amorphous InGaZnO$_{4}$ cooled from the melt at 3 K/ps, O atom (bonded to 1 In, 1 Ga and 2 Zn; 2.55 Å from the defect) at interstitial H (charge -1; as H on metal; nearest metals Zn at 1.8 Å, Zn at 2.0 Å, Ga at 2.0 Å, Ga at 2.8 Å and Zn at 3.1 Å) / HSE06 on r2SCAN geometries (remark: such values missed their lab check; a learned potential made the glass; usually not the lowest form at this charge) / nuclear quadrupole coupling constant C_Q of ¹⁷O: 2.10 MHz